r2SCAN+rVV10 gives the (20-23) facet of Hf2S (P63/mmc) a surface energy γ of 1.87 J/m^2.
r2SCAN+rVV10 predicts that the (111) facet of Li2NaSb (Fm-3m) has a surface energy γ of 0.55 J/m^2.
r2SCAN predicts that the (131) facet of Ni3LuB2 (Cmmm) (spin-restricted) has a surface energy γ of 2.24 J/m^2.
r2SCAN predicts that the (01-11) facet of ScTlTeO6 (P321) (remark: may be polar) has a surface energy γ of 1.16 J/m^2.
r2SCAN predicts that the (001) surface of Zn2VO4 (Imma) (remark: may be polar) has a surface energy γ of 1.24 J/m^2.
r2SCAN gives the (01-15) facet of Ca2Li4Si2S3 (R-3m) a surface energy γ of 0.60 J/m^2.
r2SCAN+rVV10 predicts that the (100) facet of LiVO4H2 (C2) has a surface energy γ of 0.33 J/m^2.
Measurements on Al2O3 (phase not stated) find a mean surface energy of 0.905 J/m² (polycrystal). r2SCAN predicts that the (211) facet of Al2O3 (Pbcn) has a surface energy γ of 1.84 J/m^2.
r2SCAN predicts that the (111) facet of GaCuPt6 (Fm-3m) has a surface energy γ of 1.54 J/m^2.
r2SCAN predicts that the (11-20) facet of LuLaO3 (R-3) has a surface energy γ of 1.07 J/m^2.
r2SCAN gives the (01-12) facet of Mo3Sc2O12 (R-3c) (remark: may be polar) a surface energy γ of 1.39 J/m^2.
r2SCAN gives the (210) facet of Be3AsN (Pm-3m) (remark: perhaps lowered by a distortion) a surface energy γ of 0.02 J/m^2.
r2SCAN gives the (100) surface of Ba4Hf3Nb4O15 (P4/mmm) a surface energy γ of 1.31 J/m^2.
r2SCAN+rVV10 predicts that the (103) facet of GaBeHgCuTe4 (I-4) has a surface energy γ of 0.52 J/m^2.
r2SCAN gives the (331) facet of Ir7Ta (Fm-3m) a surface energy γ of 2.99 J/m^2.
r2SCAN gives the (100) facet of SnPd6Pa (Fm-3m) a surface energy γ of 1.44 J/m^2.